Simulation summary

Σ3 (111)[1-10] symmetric tilt grain boundary in fcc Rh | PBEsol (remark: the same calculation in r2SCAN missed its lab check; sensitive to the k-points) | GB energy: 0.122 J/m2
Σ67 (337)[1-10] symmetric tilt grain boundary in rock-salt ZrN | RPBE (remark: not checked against measurements; a lower structure may exist; may depend on the cell's size) | GB energy: 2.088 J/m2
Σ13 (510)[001] symmetric tilt grain boundary in fluorite CoSi2 | PBEsol (remark: not checked against measurements; may include another fault beside the boundary; a lower structure may exist; may depend on the cell's size) | GB energy: 1.170 J/m2
asymmetric 27.8° grain boundary (2 -8 7)/(-10 4 1) (Σ13) in CsCl-type NiAl | PBEsol (remark: not checked against measurements) | GB energy: 1.26 J/m2
the Σ59 (7-13)[11-2] symmetric tilt grain boundary in fcc Au | r2SCAN (remark: this method missed its lab check; a lower structure may exist) | GB energy: 0.437 J/m2 | V_exc/A: 0.35 angstrom
FCC Al symmetric tilt grain boundary (Σ33, rotation axis [1-10], GB plane (554)) | RPBE (remark: the same calculation in r2SCAN missed its lab check) | GB energy: 0.341 J/m2
Σ5 (210)[001] symmetric tilt grain boundary in rock-salt TiN | RPBE (remark: not checked against measurements) | GB energy: 1.374 J/m2
the asymmetric 49.1° tilt grain boundary about [111], (0 1 -1)/(-4 5 -1) in fcc Ir | r2SCAN (remark: not checked against measurements) | GB energy: 1.74 J/m2